compound & space group & system & method & result \\
\hline
(100)-oriented SnTiO4 surface & I41md & - & r2SCAN+U+rVV10 & E_vac − E_VBM 7.92 eV \\
Ni2HfSi3 & I4/mmm & - & r2SCAN & volume per atom 13.8 A^3/atom \\
Na2Zn3SnAs4 & Cm & - & r2SCAN & net magnetic moment μ 0.00 Bohr magnetons per atom \\
Rb2Se2S & Cmc21 & - & the study of doping limits (r2SCAN+rVV10, against HSE06's band edges) & E_pin(p-type) − E_VBM -0.30 eV \\
In2Tl2Rb & I4/mmm & - & r2SCAN+rVV10 & net magnetic moment μ 0.00 Bohr magnetons per atom \\
Nb3TiO6 & R-3 & - & r2SCAN+U & E_form -2.84 eV per atom \\
(100)-oriented Hg2SiS4 surface & I-4 & - & r2SCAN+rVV10 & E_surf 0.63 J m⁻² \\
PtTi2N & Cmcm & neutral nitrogen-site vacancy (VN) & r2SCAN & ΔM_tot per vacancy 0.00 Bohr magnetons \\